DFT results

Calculations on N on O's site in anti-Ruddlesden-Popper Ca4Sb2O (I4/mmm) (in the growth that favours it most) with r2SCAN+rVV10 with HSE06 band edges yield an E_form (E_F at midgap) of -0.25 eV.